When Cr on Si's site in 4H-SiC (space group P63mc) (4H polytype, hexagonal (h) Si site, neutral, 2 unpaired electrons, 1e20 defects/cm³, averaged over directions) is calculated with HSE06 (partly with r2SCAN force constants) + T-matrix and Boltzmann transport (remark: the same calculation in r2SCAN missed its lab check; leaves out scattering by the defect's spin or reorientation; from a small supercell, whose images affect the defect strongly), the LTC at 300 K with the defect modelled solely by its mass difference ΔM is 324 W/m-K and the lattice thermal conductivity at 300 K with defect scattering from force-constant changes only is 359 W/m-K.